DFT results

Crystal; Symmetry; Method; Shear modulus [GPa]; Young's modulus [GPa]
CaPd2Cd; Cmcm; r2SCAN meta-GGA; 15; 41